{"formula": "Ti segregated at the fcc Ir Σ5 (210)[001] symmetric tilt GB", "case": "1.21 solutes per nm² of boundary", "xc": "PBEsol", "remark": "the same calculation in r2SCAN missed its lab check", "ΔE_seg of the lowest-energy segregation site vs. the most stable bulk Ir site (negative = favourable) [eV]": -0.12}